1. CdS (space group P6₃mc, No. 186), slip by 1/3[11̄00] on the (0001) plane, glide set, 3% compressive strain normal to the slip plane, including the work done against the constant normal stress: r2SCAN (remark: not checked against measurements) unstable stacking fault energy (relaxed only along the normal) 726 mJ/m², fraction of the slip at the energy's maximum (relaxed only along the normal) 0.5, greatest restoring stress (relaxed only along the normal) 9.99 GPa, fault energy after the whole slip (relaxed only along the normal) 18.5 mJ/m²
2. AlSb (space group F4̄3m, No. 216), slip by 1/2[11̄0] on the (110) plane: HSE06 on r²SCAN geometries (remark: not checked against measurements) unstable stacking fault energy (also relaxed sideways) 1195 mJ/m²
3. SnO₂ (space group P4₂/mnm, No. 136), slip along [101̄] on the (101) plane, cut between adjacent atomic planes with a spacing of 1.03 Å: r2SCAN (remark: not checked against measurements) unstable stacking fault energy (relaxed only along the normal) 3390 mJ/m², fraction of the slip at the energy's maximum (relaxed only along the normal) 0.31, greatest restoring stress (relaxed only along the normal) 33.50 GPa
4. CoSi₂ (space group Fm3̄m, No. 225), slip by 1/2[11̄0] on the (111) plane, glide-plane interlayer distance 1.57 Å, biaxially stretched by 2% parallel to the slip plane: LDA on r²SCAN geometries (remark: not checked against measurements) unstable stacking fault energy (relaxed only along the normal) 1727 mJ/m²
5. ZnSe (space group F4̄3m, No. 216), slip by 1/2[11̄0] on the (111) plane, on the shuffle plane, electron density ne = 10×10²⁰ /cm³ (free carriers): r2SCAN (remark: not checked against measurements) unstable stacking fault energy (relaxed only along the normal) 711 mJ/m², fraction of the slip at the energy's maximum (relaxed only along the normal) 0.5, greatest restoring stress (relaxed only along the normal) 5.82 GPa
6. HfN (space group Fm3̄m, No. 225), slip by 1/2[110] on the (001) plane: PBEsol on r²SCAN geometries (remark: not checked against measurements) unstable stacking fault energy (also relaxed sideways) 2573 mJ/m²
7. TiO₂ (space group P4₂/mnm, No. 136), slip along [101̄] on the (101) plane, cut between adjacent atomic planes with a spacing of 0.76 Å: PBEsol on r²SCAN geometries (remark: not checked against measurements; the crystal is soft or unstable, so it depends on the cell's height) unstable stacking fault energy (also relaxed sideways) 1800 mJ/m²
8. TiN (space group Fm3̄m, No. 225), slip by 1/2[11̄0] on the (110) plane, 3% out-of-plane tensile strain, with work against the resulting constant stress counted in the energy: LDA on r²SCAN geometries (remark: not checked against measurements) unstable stacking fault energy (relaxed only along the normal) 1113 mJ/m²
9. W (space group Im3̄m, No. 229), slip by 1/2[11̄1] on the (110) plane, εzz = −3% (z ∥ plane normal), enthalpy at the corresponding fixed σzz: PBEsol on r²SCAN geometries (remark: not checked against measurements) unstable stacking fault energy (relaxed only along the normal) 2115 mJ/m²
10. AlNi (space group Pm3̄m, No. 221), slip along [001] on the (110) plane, εzz = −3% (z ∥ plane normal), enthalpy at the corresponding fixed σzz: r2SCAN (remark: not checked against measurements) unstable stacking fault energy (also relaxed sideways) 964 mJ/m², fraction of the slip at the energy's maximum (also relaxed sideways) 0.72
11. ZnTe (space group F4̄3m, No. 216), slip by 1/2[110] on the (001) plane, cut between adjacent atomic planes with a spacing of 1.53 Å: r2SCAN (remark: not checked against measurements) unstable stacking fault energy (relaxed only along the normal) 1510 mJ/m², fraction of the slip at the energy's maximum (relaxed only along the normal) 0.5, greatest restoring stress (relaxed only along the normal) 11.91 GPa
12. Si (space group Fd-3m), slip by 1/2[1-10] on (110): PBEsol on r²SCAN geometries (remark: not checked against measurements) unstable stacking fault energy (relaxed only along the normal) 1601 mJ/m²
13. AlRu (space group Pm3̄m, No. 221), slip by 1/2[11̄1] on the (110) plane, 3% out-of-plane tensile strain, with work against the resulting constant stress counted in the energy: LDA on r²SCAN geometries (remark: not checked against measurements) unstable stacking fault energy (relaxed only along the normal) 945 mJ/m², fault energy after the whole slip (relaxed only along the normal) 491 mJ/m²
14. TiGe₂ (space group Fddd, No. 70), slip by 1/2[11̄0] on the (001) plane, glide-plane interlayer distance 2.19 Å, b the shortest and c the longest cell axis: r2SCAN (remark: not checked against measurements) unstable stacking fault energy (relaxed only along the normal) 1189 mJ/m², fraction of the slip at the energy's maximum (relaxed only along the normal) 0.25, greatest restoring stress (relaxed only along the normal) 14.77 GPa
15. GaNi (space group Pm3̄m, No. 221), slip by 1/2[11̄1] on the (110) plane: RPBE on r²SCAN geometries (remark: not checked against measurements; the energy rises all the way to the end) unstable stacking fault energy (relaxed only along the normal) 422 mJ/m²
16. InP (space group P6₃mc, No. 186), slip by 1/3[1̄21̄0] on the (101̄0) plane, cut through the narrow interlayer gap, 1.20 Å wide: HSE06 on r²SCAN geometries (remark: not checked against measurements) unstable stacking fault energy (relaxed only along the normal) 1646 mJ/m²
17. PdGe (space group Pnma, No. 62), slip along [010] on the (001) plane, glide-plane interlayer distance 0.98 Å, b the shortest and c the longest cell axis: RPBE on r²SCAN geometries (remark: not checked against measurements) unstable stacking fault energy (also relaxed sideways) 772 mJ/m²
18. ZnS (space group P63mc), slip by 1/3[1-100] on (0001), in the glide set: r2SCAN (remark: not checked against measurements) unstable stacking fault energy (relaxed only along the normal) 770 mJ/m², fraction of the slip at the energy's maximum (relaxed only along the normal) 0.5, greatest restoring stress (relaxed only along the normal) 11.68 GPa, fault energy after the whole slip (relaxed only along the normal) -13.5 mJ/m²
19. FeAl (space group Pm-3m), slip by [001] on (110): PBEsol on r²SCAN geometries (remark: not checked against measurements; the true top may lie between two points) unstable stacking fault energy (also relaxed sideways) 837 mJ/m²
20. Pb (space group Fm-3m), slip by 1/6[11-2] on (111), beside an intrinsic fault, as in twinning: PBEsol on r²SCAN geometries (remark: not checked against measurements) unstable stacking fault energy (relaxed only along the normal, relative to the perfect crystal) 72.0 mJ/m², fault energy after the whole slip (relaxed only along the normal, relative to the perfect crystal) 44.7 mJ/m²
21. BeO (space group P6₃mc, No. 186), slip by 1/3[11̄00] on the (0001) plane, glide set: LDA on r²SCAN geometries (remark: not checked against measurements) unstable stacking fault energy (relaxed only along the normal) 1863 mJ/m², fault energy after the whole slip (relaxed only along the normal) 65.4 mJ/m²
22. MoSi2 (space group I4/mmm), slip by [100] on (011), between atomic planes 1.00 Å apart, under 3% tensile strain along the plane's normal, counting the work against that constant stress: r2SCAN (remark: not checked against measurements) unstable stacking fault energy (relaxed only along the normal) 1532 mJ/m², fraction of the slip at the energy's maximum (relaxed only along the normal) 0.5, greatest restoring stress (relaxed only along the normal) 18.23 GPa
23. AlTi (space group P4/mmm, No. 123), slip by 1/2[11̄0] on the (111) plane, 3% out-of-plane tensile strain, with work against the resulting constant stress counted in the energy: RPBE on r²SCAN geometries (remark: not checked against measurements) unstable stacking fault energy (relaxed only along the normal) 649 mJ/m²
24. AuSn (space group P63/mmc), slip by 1/3[2-1-10] on (01-11), between atomic planes 1.30 Å apart: RPBE on r²SCAN geometries (remark: not checked against measurements) unstable stacking fault energy (relaxed only along the normal) 521 mJ/m²